Calculated properties

We ran LAK on r²SCAN geometries on a Zn atom (bonded to 4 O; 2.76 Å from the defect) at interstitial H (charge -1; as a hydroxyl; nearest metals Zn at 2.5 Å, In at 2.5 Å, In at 2.7 Å, Zn at 2.7 Å and Zn at 2.8 Å) in a-InGaZnO4 obtained at a quenching rate of 270 K ps⁻¹ (remark: such values missed their lab check; a learned potential made the glass; the structure isn't a minimum in HSE06; it may ionize in a larger cell; metals trap two of the electrons, and in HSE06 such forms are almost never as stable as charge +1; includes a lasting rearrangement of the glass) and found that its ⁶⁷Zn NQCC (C_Q) is 24.1 MHz.